First-principles data

Compound	Case	Method	Remark	HOMO level of the slab's upper half relative to vacuum [eV]	LUMO level of the upper half of the slab relative to vacuum [eV]
restructured clean β-Si3N4(0001) after N-to-Br exchange of 4.0 N nm⁻² at 3 Br per N removed	A = 1.50 nm² per surface cell	r²SCAN+rVV10	a rebuilt layer, which a real surface needn't reach	-5.79	-3.32
initially bare GaN(10-10), after replacing 2 N by 3 O at 1.0 places per nm²	A = 0.99 nm² per surface cell	HSE06//r²SCAN+rVV10	-	-6.76	-3.99
initially bare tetragonal SrTiO3(001), SrO-ended, after replacing 5.0 O per nm² by S	1.21 nm² cell	r²SCAN+rVV10	-	-5.86	-4.26